DFT-PBEsol predicts that a neutral vacancy on the phosphorus sublattice in IrSrP (P2₁3, cubic) (simulation box of 24 atoms) has a mean outward shift of the defect site's first shell of neighbours of -0.608 Å and a largest shift of a host atom of 0.616 Å.
DFT-PBEsol predicts that a neutral Y vacancy (site 1 of 4) in Y4InAlN6 (P3m1) (36-atom cell) has a mean outward shift of the defect site's first shell of neighbours of 0.182 Å and a largest shift of a host atom of 0.189 Å.
DFT-r2SCAN predicts that a neutral Pt vacancy (4-fold site) in ScTaPt2Ga2 (Pmc21) (24-atom cell) has a mean outward shift of the defect site's first shell of neighbours of -0.578 Å and a largest shift of a host atom of 1.025 Å.
PBE+D3(BJ) gives a neutral vacancy on the sulfur sublattice (next to 3 V) in VWS₄ (P6̄m2, hexagonal) (simulation box of 24 atoms) a mean outward shift of the defect site's first shell of neighbours of 0.187 Å and a largest shift of a host atom of 0.516 Å.